Within DD-PBE0 on r2SCAN geometries, atomic Co incorporated interstitially in a-C:H ([H] = 36 at.%) (in charge state -1, E_F = (E_VBM + E_CBM)/2, averaged over the most favourable site per cell) (remark: not checked against measurements; the glass is a bond-switching model; the glass settled further in some cells; an electronic state is unsure) is found to have an E_sol (ref. free Co atom) of -0.87 eV.